Calculated properties

When rhombohedral aluminum carbide (at p = 10 GPa) is calculated with GGA-PBEsol, the (V − V_0)/V_0 is -5.295 %.